First-principles data

harmonic transition-state theory on rev-vdW-DF2 gives the reaction SiBr3N(CH3)2* → N(CH3)2* + SiBr3* on Mo/Si-terminated tetragonal MoSi2(110) (remark: this method missed its lab check on barriers; an adsorbate has partly split; only an estimate, as no saddle converged) a base-10 logarithm of the forward reaction rate constant in s⁻¹ at 200 °C of 3.0, a base-10 logarithm of the forward reaction rate constant in s⁻¹ at 300 °C of 4.8 and a base-10 logarithm of the forward reaction rate constant in s⁻¹ at 400 °C of 6.0.
harmonic transition-state theory on r2SCAN+rVV10//rev-vdW-DF2 predicts that the step CHCN* → CH* + CN* on the (001) surface of η2-CuAl (b < c < a) with Al/Cu termination (remark: the same calculation in rev-vdW-DF2 missed its lab check on barriers) has a base-10 logarithm of the forward reaction rate constant in s⁻¹ at 200 °C of -9.1, a base-10 logarithm of the forward reaction rate constant in s⁻¹ at 300 °C of -5.1, a base-10 logarithm of the forward reaction rate constant in s⁻¹ at 400 °C of -2.3 and a log10 of the reverse reaction rate per site in s⁻¹ at unit coverages and 300 °C of -1.0.
harmonic transition-state theory on r2SCAN+rVV10//rev-vdW-DF2 gives the reaction SiHCl3* → SiHCl2* + Cl* on Si-terminated CoSi2(111) precovered with 3.4 acac per nm² (1.49 nm² cell, acac: acetylacetonate) (remark: the same calculation in rev-vdW-DF2 missed its lab check on clean surfaces' barriers; the layer rearranges into a lower form than its reference; the layer has a lower arrangement that the search missed; the barrier may be too high, as the path starts above the reactants' lowest state; counts from the reactant's rearranged layer; the top may be too high, as its layer is in a higher form than the reactant's; the barrier may be too low, as DFT didn't follow the whole path) a base-10 logarithm of the forward reaction rate constant in s⁻¹ at 200 °C of -9.8, a base-10 logarithm of the forward reaction rate constant in s⁻¹ at 300 °C of -5.8 and a base-10 logarithm of the forward reaction rate constant in s⁻¹ at 400 °C of -3.0.
harmonic transition-state theory on optB88-vdW//rev-vdW-DF2 gives the reaction Ir(MeCp)(cod)* + H* → Ir(cod)* + MeCpH* on Ir(100) (MeCpH: 1-methylcyclopentadiene, cod: 1,5-cyclooctadiene) (remark: the same calculation in rev-vdW-DF2 missed its lab check on barriers; the path may rise further; only an estimate, as no saddle converged) a 200 °C forward rate constant per site at unit coverages, log10(k/s⁻¹) of 10.6, a 300 °C forward rate constant per site at unit coverages, log10(k/s⁻¹) of 10.8, a 400 °C forward rate constant per site at unit coverages, log10(k/s⁻¹) of 10.9 and a log10 of the reverse reaction rate per site in s⁻¹ at unit coverages and 300 °C of -16.7.
harmonic transition-state theory on RPBE//rev-vdW-DF2 predicts that the dissociation of Al(CH₃CH(CH₂)CH₃)F₂* into AlF₂* and CH₃CH(CH₂)CH₃* on Al-terminated Ni₂Al₃(101̄1) has a base-10 logarithm of the forward reaction rate constant in s⁻¹ at 200 °C of 4.6, a base-10 logarithm of the forward reaction rate constant in s⁻¹ at 300 °C of 6.0, a base-10 logarithm of the forward reaction rate constant in s⁻¹ at 400 °C of 7.0, a log10 of the reverse reaction rate per site in s⁻¹ at unit coverages and 300 °C of 7.9 and a log10 of the probability of reaction per surface impingement from the gas at 300 °C of 0.0.
harmonic transition-state theory on r2SCAN+rVV10//rev-vdW-DF2 gives the elementary step Zr(C₂H₅)F₃(ads) + H(ads) → ZrF₃(ads) + C₂H₆(ads) on D023-ZrAl₃(110) (Al termination) (remark: the same calculation in rev-vdW-DF2 missed its lab check on barriers; the saddle is only one stage's, and another may be higher; DFT didn't follow the whole path) a 200 °C forward rate constant per site at unit coverages, log10(k/s⁻¹) of 4.6, a 300 °C forward rate constant per site at unit coverages, log10(k/s⁻¹) of 6.2, a 400 °C forward rate constant per site at unit coverages, log10(k/s⁻¹) of 7.2 and a log10 of the reverse reaction rate per site in s⁻¹ at unit coverages and 300 °C of 8.6.
harmonic transition-state theory on optB88-vdW//rev-vdW-DF2 predicts that the reaction NiCp(NO)* → Ni(NO)* + (Cp)* on Al/Ni-terminated NiAl(110) precovered with 6.4 CH3 per nm² (0.94 nm² cell) (remark: the same calculation in rev-vdW-DF2 missed its lab check on clean surfaces' barriers; a lower path may have been missed; only an estimate, as no saddle converged; may be too fast, as any rise to the separated fragments isn't counted) has a base-10 logarithm of the forward reaction rate constant in s⁻¹ at 200 °C of -9.6, a base-10 logarithm of the forward reaction rate constant in s⁻¹ at 300 °C of -5.2, a base-10 logarithm of the forward reaction rate constant in s⁻¹ at 400 °C of -2.1 and a log10 of the reactive sticking coefficient at 300 °C, neglecting site blocking by the layer of -7.0.
harmonic transition-state theory on r2SCAN+rVV10//rev-vdW-DF2 predicts that the Al(CH₃)₂Cl* → Al(CH₃)Cl* + CH₃* step on Al-terminated Al₃Ti(110) already holding 3.6 CH₃CH(CH₃)O* per nm² (1.4 nm² cell) (remark: the same calculation in rev-vdW-DF2 missed its lab check on clean surfaces' barriers; the layer rearranges into a higher form than its reference, and a lower one may exist; an adsorbed state may be short-lived; no saddle, and the path may rise further; may be too fast, as any rise to the separated fragments isn't counted) has a base-10 logarithm of the forward reaction rate constant in s⁻¹ at 200 °C of 7.9, a base-10 logarithm of the forward reaction rate constant in s⁻¹ at 300 °C of 8.5 and a base-10 logarithm of the forward reaction rate constant in s⁻¹ at 400 °C of 8.9.
harmonic transition-state theory on rev-vdW-DF2 predicts that the reaction Rh(CH2CHCH2)(CO)2* → Rh(CH2CHCH)(CO)2* + H* on Si-terminated MnP-type RhSi(011) (axes b < a < c) precovered with 12.6 H per nm² (1.58 nm² cell) (remark: this method missed its lab check on clean surfaces' barriers; the layer rearranges into a higher form than its reference, and a lower one may exist; may be too fast, as any rise to the separated fragments isn't counted) has a base-10 logarithm of the forward reaction rate constant in s⁻¹ at 200 °C of -5.3, a base-10 logarithm of the forward reaction rate constant in s⁻¹ at 300 °C of -1.9, a base-10 logarithm of the forward reaction rate constant in s⁻¹ at 400 °C of 0.5 and a log10 of the reactive sticking coefficient at 300 °C, neglecting site blocking by the layer of -8.2.
harmonic transition-state theory on r2SCAN+rVV10//rev-vdW-DF2 gives the formation of Ir(CO)₃* and Cl* from IrCl(CO)₃* on the Al/Ir-terminated IrAl(110) slab with H preadsorbed at an areal density of 7.8 nm⁻² (1.02 nm² cell) (remark: the same calculation in rev-vdW-DF2 missed its lab check on clean surfaces' barriers; a bond is so stretched that an adsorbate may be little more than its pieces; an adsorbed state may be short-lived; may be too fast, as any rise to the separated fragments isn't counted) a base-10 logarithm of the forward reaction rate constant in s⁻¹ at 200 °C of 9.6, a base-10 logarithm of the forward reaction rate constant in s⁻¹ at 300 °C of 10.1 and a base-10 logarithm of the forward reaction rate constant in s⁻¹ at 400 °C of 10.5.
harmonic transition-state theory on rev-vdW-DF2 predicts that Si₃H₈_ads → SiH₃SiH₂_ads + SiH₃_ads on the Co/Si-terminated (100) face of CoSi (areal density of preadsorbed Si = 13.7 nm⁻²) (1.17 nm² cell) (remark: this method missed its lab check on clean surfaces' barriers) has a base-10 logarithm of the forward reaction rate constant in s⁻¹ at 200 °C of 2.6, a base-10 logarithm of the forward reaction rate constant in s⁻¹ at 300 °C of 4.3, a base-10 logarithm of the forward reaction rate constant in s⁻¹ at 400 °C of 5.5, a log10 of the reverse reaction rate per site in s⁻¹ at unit coverages and 300 °C of -6.3 and a log10 of the probability of reaction per surface impingement from the gas at 300 °C of -7.5.
harmonic transition-state theory on optB88-vdW//rev-vdW-DF2 predicts that the reaction AlH(CH3)2* → Al(CH3)2* + H* on Al-terminated RuAl(100) precovered with 2.5 acac per nm² (1.61 nm² cell, acac: acetylacetonate) (remark: the same calculation in rev-vdW-DF2 missed its lab check on clean surfaces' barriers; the barrier may be too high, as the path starts above the reactants' lowest state; the layer rearranges into a higher form than its reference, and a lower one may exist) has a base-10 logarithm of the forward reaction rate constant in s⁻¹ at 200 °C of -2.8, a base-10 logarithm of the forward reaction rate constant in s⁻¹ at 300 °C of 0.1, a base-10 logarithm of the forward reaction rate constant in s⁻¹ at 400 °C of 2.2, a log10 of the reverse reaction rate per site in s⁻¹ at unit coverages and 300 °C of 0.3 and a log10 of the reactive sticking coefficient at 300 °C, neglecting site blocking by the layer of -5.5.
harmonic transition-state theory on r2SCAN+rVV10//rev-vdW-DF2 predicts that the reaction Ru(acac)3* → Ru(acac)2* + acac* on Ru(10-15) precovered with 1.2 acac per nm² (1.69 nm² cell, acac: acetylacetonate) (remark: the same calculation in rev-vdW-DF2 missed its lab check on clean surfaces' barriers; the barrier may be far too high, as the path may not begin at the reactant's lowest pose; may be too fast, as any rise to the separated fragments isn't counted) has a base-10 logarithm of the forward reaction rate constant in s⁻¹ at 200 °C of 5.8, a base-10 logarithm of the forward reaction rate constant in s⁻¹ at 300 °C of 7.2, a base-10 logarithm of the forward reaction rate constant in s⁻¹ at 400 °C of 8.2 and a log10 of the reactive sticking coefficient at 300 °C, neglecting site blocking by the layer of 0.0.
harmonic transition-state theory on r2SCAN+rVV10//rev-vdW-DF2 gives the formation of TiF₃* and SiF* from TiF₄* and Si* on the Si/Ti-terminated Ti₅Si₃ (0001) facet (remark: the same calculation in rev-vdW-DF2 missed its lab check on barriers; run without spin, with rev-vdW-DF2's change with spin added; the program warned about an electronic state; a lower path, on which other bonds change too, may exist) a 200 °C forward rate constant per site at unit coverages, log10(k/s⁻¹) of -3.4, a 300 °C forward rate constant per site at unit coverages, log10(k/s⁻¹) of -0.6, a 400 °C forward rate constant per site at unit coverages, log10(k/s⁻¹) of 1.4 and a log10 of the reverse reaction rate per site in s⁻¹ at unit coverages and 300 °C of -0.9.
harmonic transition-state theory on rev-vdW-DF2 gives the elementary reaction ZrBr₄(ads) + SiH₃(ads) → ZrBr₃(ads) + SiH₃Br(ads) on the Si-terminated (021) surface of ZrSi₂ in the c < a < b setting (remark: this method missed its lab check on barriers; the saddle is only one stage's, and another may be higher; a lower path, on which other bonds change too, may exist; the barrier may be too low, as DFT didn't follow the whole path; DFT didn't follow the whole path) a 200 °C forward rate constant per site at unit coverages, log10(k/s⁻¹) of -3.9, a 300 °C forward rate constant per site at unit coverages, log10(k/s⁻¹) of -0.9, a 400 °C forward rate constant per site at unit coverages, log10(k/s⁻¹) of 1.2 and a log10 of the reverse reaction rate per site in s⁻¹ at unit coverages and 300 °C of 5.6.
harmonic transition-state theory on r2SCAN+rVV10//rev-vdW-DF2 predicts that the reaction CNH* → CN* + H* on Al/Cu-terminated θ-CuAl2(101) (remark: the same calculation in rev-vdW-DF2 missed its lab check on barriers; a much lower path may exist) has a base-10 logarithm of the forward reaction rate constant in s⁻¹ at 200 °C of 4.1, a base-10 logarithm of the forward reaction rate constant in s⁻¹ at 300 °C of 5.9, a base-10 logarithm of the forward reaction rate constant in s⁻¹ at 400 °C of 7.3 and a log10 of the reverse reaction rate per site in s⁻¹ at unit coverages and 300 °C of 1.3.